First-principles data

compound  symmetry  method  result
ReMnSi  Pnma  r2SCAN with spin-orbit coupling, self-consistent  magnetic anisotropy constant K (r²SCAN, self-consistent) 6.45 MJ/m³; E_MCA per magnetic atom (self-consistent r2SCAN+SOC) 1.668 meV
EuBeSbH  P4/nmm  PBE  maximum local magnetic moment 6.56 μ_B; saturation magnetization 1.12 T; unsigned degree of spin polarisation at EF 68 %; energy by which FM order is favored over the best competing order 4 meV per magnetic atom
ScHfPt2In  P4_2/mnm  r2SCAN  calculated band-gap energy 0.00 eV
CaSc2ZnN  P4/mmm  r2SCAN  average volume per atom 18.7 Å3/atom
anti-Ruddlesden-Popper Ba4Bi2O  -  r2SCAN  calculated direct gap Eg^dir 0.91 eV
NiIr4  I4/m  r2SCAN  net magnetization 0.24 μB per atom
Na2HgO2  I4/mmm  PBE  compression modulus 42 GPa
Cs2BeSiO4  Cm  r2SCAN+rVV10  density 4.30 g/cc; cohesive energy per atom 5.34 eV/atom
Ca2N3  R-3m  PBE  density 2.52 g/cc; formation energy ΔEcp relative to the most competing phases 5 meV/atom; cohesive energy per atom 4.51 eV/atom; N(EF) 0.46 per eV per atom
Ru2Ir2B3  P6_3/mmc  r2SCAN  average volume per atom 10.9 Å3/atom
SrTcO3  I4/mcm  r2SCAN  E_form -2.43 eV/atom
CsHoF4  C2/m  r2SCAN+rVV10  average volume per atom 19.6 Å3/atom
CrSI  Pmmn  HSE06  calculated band-gap energy 1.36 eV
GaAlO3  R-3  r2SCAN  modulus of elasticity in shear 127.1 GPa; Young's modulus 325 GPa
Ba2TiGe2O8  P4bm  r2SCAN+rVV10  modulus of elasticity in shear 19 GPa; Young's modulus 53 GPa
Hg3Ga4Se9  P1  r2SCAN+rVV10  E_form -0.54 eV/atom
K2NbO3F  I4mm  r2SCAN  E_form -2.83 eV/atom
Na2ZnH4  I-4  r2SCAN  modulus of elasticity in shear 5.1 GPa; Young's modulus 14 GPa
CuSc2TiO6  P21/c  r2SCAN+U  calculated direct gap Eg^dir 1.23 eV
Heusler Co2VSi  -  PBE  average volume per atom 11.4 Å3/atom
LuPdGe  Imm2  r2SCAN  calculated band-gap energy 0.00 eV
BaTiS3  C222_1  HSE06  net magnetization 0.00 μB per atom
RbVN2  P4/nmm  r2SCAN+rVV10  density 4.45 g/cc; formation energy ΔEcp relative to the most competing phases 85 meV/atom; cohesive energy per atom 4.74 eV/atom; N(EF) 0.05 per eV per atom
EuZn5  P6/mmm  r2SCAN  density 7.57 g/cc; cohesive energy per atom 1.88 eV/atom; N(EF) 0.47 per eV per atom